Simulation summary

- Cs2F12Ni3Pu (space group C2/m, monoclinic): r²SCAN+U fully spin-polarised energy range at the top of the valence band 0.27 eV, absolute difference between majority- and minority-spin CBM energies 0.97 eV
- FMgMn5O9 (space group P1, triclinic): r²SCAN+U fully spin-polarised energy range at the top of the valence band 0.00 eV, absolute difference between majority- and minority-spin CBM energies 0.48 eV
- Ga3Mo4S24V8 (space group P1, triclinic): r²SCAN fully spin-polarised energy range at the top of the valence band 0.04 eV, absolute difference between majority- and minority-spin CBM energies 0.15 eV
- Cs2WOF5 (space group I4mm): r²SCAN+U fully spin-polarised energy range at the top of the valence band 3.05 eV, absolute difference between majority- and minority-spin CBM energies 0.52 eV
- C4H12Cl2CuN20 (space group P4nc, tetragonal): r²SCAN+rVV10 fully spin-polarised energy range at the top of the valence band 0.41 eV, absolute difference between majority- and minority-spin CBM energies 2.03 eV
- Na3O4Tc (space group P2/c, monoclinic): r²SCAN fully spin-polarised energy range at the top of the valence band 2.15 eV, absolute difference between majority- and minority-spin CBM energies 0.81 eV
- C4H8CoO7 (space group P-1): r²SCAN+U+rVV10 fully spin-polarised energy range at the top of the valence band 0.15 eV, absolute difference between majority- and minority-spin CBM energies 0.09 eV
- CdCl6KPa (space group P-31c, trigonal): r²SCAN+rVV10 fully spin-polarised energy range at the top of the valence band 3.64 eV, absolute difference between majority- and minority-spin CBM energies 0.60 eV